Simulation summary

ScHfNi4 (F-43m) was studied in r²SCAN, where its formation energy equals -0.5 eV per atom.
Y3HfRu4 (P4/mmm, #123) was studied in r²SCAN, where its formation energy equals -0.4 eV per atom.
Mg4GaSn (P4/mmm, #123) was studied in r²SCAN, where its formation energy equals -0.2 eV per atom.
SrYIn2 (P4/mmm, #123) was studied in r²SCAN, where its formation energy equals -0.6 eV per atom.
Within r²SCAN, CuAg2Au8 (C2/m, #12) is found to have a formation energy of 0.0 eV per atom.
Within r²SCAN, FePt2Zn (I4/mmm, #139) is found to have a formation energy of -0.5 eV per atom.
Within r²SCAN, CaRhGa3 (I4mm) is found to have a formation energy of -0.6 eV per atom.
Within r²SCAN+U, ZnV2O(PO4)2 (Pnma, #62) is found to have a formation energy of -2.4 eV per atom.
Mg3HfPt12 (P4/mmm, #123) was studied in r²SCAN, where its formation energy equals -0.8 eV per atom.
Within r²SCAN+rVV10, NpHBr2 (P63/mmc, #194) is found to have a formation energy of -1.5 eV per atom.
Within r²SCAN+rVV10, Cs3Er2PuS6 (C2/m) is found to have a formation energy of -2.1 eV per atom.
Within r²SCAN+rVV10, dichloroquinacridone (C20H10Cl2N2O2) (P-1, #2) is found to have a formation energy of -0.1 eV per atom.
Within r²SCAN, RbGa(SeO4)2 (C2/m, #12) is found to have a formation energy of -1.2 eV per atom.
Within r²SCAN+U, Ba2PuSbO6 (C2/m, #12) is found to have a formation energy of -2.9 eV per atom.
Within r²SCAN+rVV10, Rb2AuVS4 (Fddd, #70) is found to have a formation energy of -1.1 eV per atom.
Ti5Si (Cmmm, #65) was studied in r²SCAN, where its formation energy equals -0.3 eV per atom.
MnFe3B4 (Pm, #6) was studied in r²SCAN, where its formation energy equals -0.3 eV per atom.
LaGaAl2 (Amm2, #38) was studied in r²SCAN, where its formation energy equals -0.5 eV per atom.
Within r²SCAN, Ca2FePt2 (Immm, #71) is found to have a formation energy of -0.7 eV per atom.
EuGeN2 (I-42d, #122) was studied in r²SCAN, where its formation energy equals -0.7 eV per atom.
BaPdBr5 (C2/c, #15) was studied in r²SCAN+rVV10, where its formation energy equals -1.3 eV per atom.
Within r²SCAN, Pb2GaSbS5 (Cmc21, #36) is found to have a formation energy of -0.6 eV per atom.
SrMo6Se4S4 (P1, #1) was studied in r²SCAN, where its formation energy equals -1.0 eV per atom.
BaCu2S2 (Fddd, #70) was studied in r²SCAN, where its formation energy equals -1.1 eV per atom.
Ba2SrAl2Sb4 (C2/m, #12) was studied in r²SCAN+rVV10, where its formation energy equals -0.9 eV per atom.
Ag2SiF8 (C2/m, #12) was studied in r²SCAN, where its formation energy equals -2.2 eV per atom.
Pd6Au3In (P21/m) was studied in r²SCAN, where its formation energy equals -0.2 eV per atom.
IrPdSb6 (C2/m) was studied in r²SCAN+rVV10, where its formation energy equals -0.3 eV per atom.
Within r²SCAN, BaMg6Si2 (P4/mmm) is found to have a formation energy of -0.2 eV per atom.
Within r²SCAN, PbRuTeO6 (P312, #149) is found to have a formation energy of -1.2 eV per atom.
Nb4Rh5Bi5 (I-4, #82) was studied in r²SCAN, where its formation energy equals -0.3 eV per atom.
Rb2PbMnCl6 (Fm-3m, #225) was studied in r²SCAN+U+rVV10, where its formation energy equals -1.8 eV per atom.